DFT-r2SCAN run on orthorhombic YHf2Au7 (#59), (051) surface plane finished: surface energy per unit area = 1.2 J/m²
DFT-r2SCAN run on tetragonal Fe3Pt5Si (#123), (001) surface plane finished: surface energy per unit area = 1.6 J/m²
DFT-r2SCAN run on Zr2Fe3Co (R-3m), (11-23) surface finished: surface energy per unit area = 2.3 J/m²
r2SCAN+rVV10 run on Sr7V4O17 (R-3m), (11-26) surface (remark: perhaps lowered by a distortion) finished: surface energy per unit area = 0.8 J/m²
DFT-r2SCAN run on orthorhombic BiRhO3 (#62), (001) surface plane finished: surface energy per unit area = 1.1 J/m²
DFT-r2SCAN run on rhombohedral In2(CN2)3 (#167), (10-11) surface plane finished: surface energy per unit area = 0.7 J/m²
r2SCAN+rVV10 run on tetragonal Cd14GeTe16 (#121), (112) surface plane (remark: may be polar) finished: surface energy per unit area = 0.4 J/m²
DFT (LDA) run on Zn24S23 (Pm), (010) surface finished: surface energy per unit area = 0.5 J/m²